Calculated properties

O vacancy with added H and OH near the interface of amorphous SiO2 on amorphous InGaZnO4 (model 2), at a depth of 5.7 Å in amorphous SiO2 from interface 1 by HISS (remark: one site in one model; shallow levels aren't counted; a lower structure may be missing) → stable charge q between the valence and conduction band edges of a-InGaZnO4 0.00 e
oxygen-vacancy–fluorine complex near the interface of an amorphous Al2O3 film on amorphous InGaZnO4, at a depth of 6.6 Å in amorphous InGaZnO4 from interface 2 by r²SCAN (remark: one site in one model; shallow levels aren't counted) → stable charge q between the valence and conduction band edges of a-InGaZnO4 1 e